Q: What does hybrid DFT (HSE06) give for Ni on Si's site in diamond cubic Si (space group Fd-3m)?
A: The nearest-neighbor Ni-Si distance (charge state +1) is 2.29 Å and the nickel displacement from the lattice site in the +1 charge state is 0.03 Å.